Simulation summary

r2SCAN predicts that FeB in #141 has a nearest neighbours (B–B) of 1.77 Å and a nearest neighbours (Fe–B) of 2.16 Å.